Calculated properties

Calculations on Ge2Bi2Te5 in R3m (-1.5% uniaxial strain along [1-100], other dimensions held) with rev-vdW-DF2 yield an average nearest-neighbor distance ⟨dNN⟩ of 2.973 Å, a shortest Bi nearest-neighbour distance of 3.042 Å and a largest Bi–ligand distance in the first coordination shell of 3.283 Å.

Calculations on NaYZr2O6 in Pmm2, orthorhombic (on the lattice of NaLaZr2O6) with PBEsol yield an average nearest-neighbor distance ⟨dNN⟩ of 2.097 Å and an Y-site bond length averaged over the 8 nearest neighbours of 2.543 Å.

Calculations on GeSi2 in Cm (+1.6% uniaxial strain along [010], other dimensions held) with PBE yield an average nearest-neighbor distance ⟨dNN⟩ of 2.388 Å, a shortest Ge nearest-neighbour distance of 2.428 Å and a largest Ge–ligand distance in the first coordination shell of 2.497 Å.

Calculations on InNbO4 in Cmmm, orthorhombic (on the lattice of BiNbO4) with PBEsol yield an average nearest-neighbor distance ⟨dNN⟩ of 2.078 Å and an In-site bond length averaged over the 6 nearest neighbours of 2.277 Å.

With PBE, we obtain for Co3NiSi8 in R-3m (+2% biaxial strain in the (10-10) plane, other dimensions held) an average nearest-neighbor distance ⟨dNN⟩ of 2.331 Å, a shortest Co nearest-neighbour distance of 2.315 Å and a largest Co–ligand distance in the first coordination shell of 2.376 Å.

With PBEsol, we obtain for CoPtSi2 in P21, monoclinic (+2.25% biaxial strain in the (010) plane, other dimensions held) an average nearest-neighbor distance ⟨dNN⟩ of 2.379 Å, a shortest Si nearest-neighbour distance of 2.332 Å and a largest Si–ligand distance in the first coordination shell of 3.159 Å.

Calculations on Pd3Nb2Se8 in Pbam, orthorhombic (+2% biaxial strain in the (001) plane, other dimensions held) with r2SCAN yield an average nearest-neighbor distance ⟨dNN⟩ of 2.482 Å, a shortest Se nearest-neighbour distance of 2.453 Å and a largest Se–ligand distance in the first coordination shell of 2.694 Å.

With PBE, we obtain for a sheet of VHfPTe2 an average nearest-neighbor distance ⟨dNN⟩ of 2.605 Å, a distance between the outermost atomic planes of 6.497 Å, a lattice constant a of 3.679 Å, a lattice parameter b of 6.416 Å and a V-site bond length averaged over the 6 nearest neighbours of 2.627 Å.

With rev-vdW-DF2, we obtain for GeBi2Ga2Te7 in P-3m1 (on the lattice of GeBi2Sb2Te7) an average nearest-neighbor distance ⟨dNN⟩ of 2.987 Å and a Ga-site bond length averaged over the 6 nearest neighbours of 2.999 Å.

With PBEsol, we obtain for Cd2LaTaN4 in I-4m2, tetragonal (on the lattice of Ca2LaTaN4) an average nearest-neighbor distance ⟨dNN⟩ of 2.238 Å and an average distance from the Cd site to its first coordination shell of 2.413 Å.

Calculations on Ag (+3% uniaxial strain along [110], other dimensions held) with PBEsol yield an average nearest-neighbor distance ⟨dNN⟩ of 2.865 Å, a shortest Ag nearest-neighbour distance of 2.865 Å and a largest Ag–ligand distance in the first coordination shell of 2.950 Å.

Calculations on a nanosheet of ZrS2 (+1.5% uniaxial strain along a shortest lattice vector) with LDA yield an average nearest-neighbor distance ⟨dNN⟩ of 2.524 Å, a distance between the outermost atomic planes of 2.859 Å, a shortest Zr nearest-neighbour distance of 2.524 Å, a largest Zr–ligand distance in the first coordination shell of 2.536 Å and an in-plane transverse strain of -0.289 %.

Calculations on LaCuOS in P4/nmm (+2% biaxial strain in the (001) plane, other dimensions held) with PBEsol yield an average nearest-neighbor distance ⟨dNN⟩ of 2.382 Å, a shortest S nearest-neighbour distance of 2.403 Å and a largest S–ligand distance in the first coordination shell of 2.403 Å.

Calculations on cubic perovskite RbZnF3 in Pm-3m (+2.25% shear strain between [110] and [001]) with PBEsol yield an average nearest-neighbor distance ⟨dNN⟩ of 2.221 Å, a shortest F nearest-neighbour distance of 2.055 Å and a largest F–ligand distance in the first coordination shell of 2.055 Å.

Calculations on MnCu5 in P2/m, monoclinic (+2.25% uniaxial strain along [001], other dimensions held) with PBE yield an average nearest-neighbor distance ⟨dNN⟩ of 2.588 Å, a shortest Cu nearest-neighbour distance of 2.587 Å and a largest Cu–ligand distance in the first coordination shell of 2.657 Å.

Calculations on In2GaAlAs4 in Pmm2, orthorhombic (+3.6% biaxial strain in the (010) plane, other dimensions held) with PBEsol yield an average nearest-neighbor distance ⟨dNN⟩ of 2.582 Å, a shortest Ga nearest-neighbour distance of 2.534 Å and a largest Ga–ligand distance in the first coordination shell of 2.560 Å.